First-principles data

Formula  Space group  System  Method  Formation enthalpy [eV]
hexagonal HfN  P6₃/mmc  neutral N vacancy defect (VN), under +1% of biaxial strain in the (0001) plane, 36-atom cell, Hf-rich  GGA-PBEsol  -0.2
tetragonal TiGeO₄  P4̄2₁m  neutral O vacancy defect (VO) (next to 2 Ge and 1 Ti), 24-atom cell, from the pure elements  MACE-MPA-0 (machine-learned potential)  4.1